DFT results

Q: What does vdW-DF give for a sheet of CrCl3 in C2/m (2 layers)?
A: The electron affinity (EA) is 5.24 eV.

Q: What does GGA-PBE give for tetragonal CsAuI3 (remark: doubtful)?
A: The mean nearest-neighbour distance of I is 2.693 Å.

Task: estimate the r²SCAN result for orthorhombic GdScO3.
Answer: largest on-site spin moment 6.756 μB

Q: What does r²SCAN give for a neutral interstitial O atom in NbWS4 in P-6m2 (24-atom supercell)?
A: The density of electronic states g(E) within roughly 0.4 eV on either side of the Fermi level is 0.274 states/eV per atom.

Q: What does GGA-PBEsol give for Ir2Se3 in Pbcn?
A: The formation enthalpy is -0.27 eV per atom.

Task: estimate the PBE+D3(BJ) result for a neutral Re vacancy in MoReS3Se in P3m1 (24-atom cell, from the pure elements) (remark: doubtful: the reference from which the result counts may be unsound).
Answer: formation energy E_f 1.28 eV

Task: estimate the LDA result for a neutral Co antisite on the Al site (next to 6 Al, 4 Co and 4 Ir) in IrCoCuAl3 in P4mm (24-site supercell, all Δμ = 0 relative to the elemental phases) (remark: doubtful: it includes the strain energy of another functional's geometry).
Answer: formation energy E_f 2.22 eV

Q: What does PET-OMat-S (machine-learned potential) give for MoCoSi in F-43m (remark: without LO-TO splitting)?
A: The maximum zone-center phonon frequency (no LO-TO splitting) is 318 1/cm.

Task: estimate the r²SCAN result for a Cd substitutional on Al in AlN in F-43m (substitution level 1/27) (remark: doubtful).
Answer: energy of substitution 6.46 eV

In experiments on bulk CaF2 (fluorite, Fm-3m), the band gap is 12.0 eV.
Task: estimate the PBE+D3(BJ) result for the (010) surface of CaF2 in Pnma (5.5 Å film).
Answer: theoretical bandgap 6.75 eV

Task: estimate the PET-MAD-S 1.6 (machine-learned potential) result for a (100)-oriented surface of ZrCuSiAs in P4/nmm (t_film = 3.6 Å).
Answer: surface energy per unit area 1.41 J m⁻²

Task: estimate the r2SCAN+rVV10 result for the (100) surface of YRh2Ge2 in I4/mmm (4.1 Å film).
Answer: density of electronic states g(E) within roughly 0.2 eV on either side of the Fermi level 0.739 states/eV per atom

Task: estimate the GGA-PBEsol result for a (001)-oriented surface of CoNiGeSi in P2_1/m (t_film = 5.8 Å).
Answer: density of electronic states g(E) within roughly 0.2 eV on either side of the Fermi level 0.579 states/eV per atom

Q: What does GGA-PBE give for the (10-10) surface of AgNiSn2 in P-3m1 (10.8 Å film)?
A: The surface energy per unit area is 0.79 J m⁻².

Q: What does GGA-PBEsol give for P substituting for B (site 1 of 2) in ScTaB4 in Pmmm (6.25% P)?
A: The cell parameter a is 3.117 Å, the lattice parameter b is 3.387 Å, the lattice parameter c is 5.415 Å, the average of the 3 shortest interatomic distances from the doping site is 1.928 Å and the atomic volume change ΔΩ/Ω0 is 3.041 %.

Q: What does r2SCAN+D4 give for a Sb substitutional on S (next to 3 In) in 3R-ZnIn2S4 (6.25% Sb doping) (remark: doubtful: the moment doesn't fit the electron count, so bands are partly filled on this k-mesh)?
A: The total spin magnetic moment of the cell is 0.778 μB and the largest on-site spin moment is 0.128 μB.

Q: What does GGA-PBE give for Se substituting for O in NbO in Pm-3m (1 in 12) (remark: doubtful: it includes the strain energy of another functional's geometry)?
A: The energy of substitution is 5.63 eV.

Q: What does GGA-PBEsol give for a neutral Ge-site vacancy (site 1 of 5) in ordered Si0.5Ge2.5N4 in Pm (28-site supercell, all Δμ = 0 relative to the elemental phases)?
A: The formation energy E_f is 9.40 eV.

Task: estimate the LDA result for a (010)-oriented surface of MnCoSi in Pnma (t_film = 3.5 Å).
Answer: surface energy per unit area 2.74 J m⁻²

Q: What does r²SCAN give for ordered ZrSn0.5Ge0.5O4 in I-42m (remark: doubtful: it includes the strain energy of another functional's geometry)?
A: The energy relative to the composition-weighted average of Zr3GeO8 and Sn3GeO8 in their I-42m forms is 23.19 meV/atom.

Task: estimate the PBE+D3(BJ) result for a 2D slab of MoVS4 in Pmmn (2 ML).
Answer: mean NN distance 2.352 Å, distance between the outermost atomic planes 8.973 Å and mean interlayer d-spacing 5.902 Å

Q: What does rev-vdW-DF2 give for SnGe7Se5TeS2 in Pm?
A: The ρ is 5.269 g/cm3, the mean NN distance is 2.558 Å, the cell parameter a is 8.777 Å, the lattice parameter b is 3.920 Å, the lattice parameter c is 11.91 Å and the β (conventional cell) is 111.0 deg.

Q: What does GGA-PBEsol give for ordered Hf0.5Ti0.5GeO4 in Immm?
A: The ρ is 6.623 g/cm3, the mean NN distance is 1.928 Å, the cell parameter a is 5.931 Å, the lattice parameter b is 6.450 Å, the lattice parameter c is 6.549 Å and the average nearest-neighbor distance around Hf (CN = 6) is 2.045 Å.

Q: What does GGA-PBE give for Ir4Pd in C2/m?
A: The V/N is 14.6 Å³ per atom.